Computed values

| compound | symmetry | system | theory | remark | result |
|---|---|---|---|---|---|
| CuRh4Sb3Sr2 | P-4m2, #115 | - | r²SCAN+SOC | - | density of states within about 0.4 eV of the Fermi energy 0.623 states/eV per atom |
| BaGaPd2 | R-3m, #166 | - | HSEsol+SOC | - | density of states within about 0.2 eV of the Fermi energy 0.411 states/eV per atom; Fermi velocity averaged over the Fermi surface 5.947 10⁵ m/s |
| CsRb3Cd2Sn2 | Pm | In substituting for Cd, 12.5% In | PBEsol | - | calculated ε(lowest unoccupied) − ε(highest occupied) 0.000 eV |
| Cu2MgSr | P6_3/mmc, #194 | neutral Cu self-interstitial (Cu_{i}), supercell size: 32 atoms, reference: pure elements | PBEsol | - | formation enthalpy 0.8 eV |
| AgInSe3Zn | Cm, #8 | (010)-oriented surface, 6.2 Å slab | optB88-vdW | - | electron affinity 4.5 eV |
| orthorhombic lanthanum gallate | - | La-site Ti (TiLa), 1 out of 8 | r²SCAN+D3(BJ)-ATM | doubtful: it includes the strain energy of another functional's geometry | ΔE_sub 4.1 eV |
| Al3Co2Cu | P4/mmm, #123 | (101)-oriented surface, 13.4 Å slab | PBEsol | - | surface energy σ 2.6 J/m2 |
| PdIn | P6/mmm | Tl substituting for In (site 2 of 2), 1 in 18 | PBEsol | - | ΔE_sub 0.6 eV |
| Ba2HoNbO6 | Fm-3m | Rb substituting for Ba, 1 in 8 | r2SCAN | - | ΔE_sub 4.2 eV |
| Co2MgZr3 | P4/mmm, #123 | - | EAM (force field) | - | cell volume per atom 18 Å^3/atom |
| Ir2Pd2Co3NiSi4 | Fmm2 | - | r2SCAN | - | calculated band gap E_g 0.0 eV |
| PRhTa | Pnma, #62 | (001)-oriented surface, 10.7 Å slab | r2SCAN | - | surface energy σ 2.2 J/m2 |